Simulation summary

wurtzite Zn0.67Mg0.33O:Hf with 4.17% cation-site substitution and 4.17% of cation sites vacant for charge compensation, stress-free, one quasi-random Zn28Mg16Hf2O48 cell, lowest unconstrained path found for polarization reversal in 48 formula units by LDA (remark: not checked against measurements) => ferroelectric switching barrier 16.7 meV per formula unit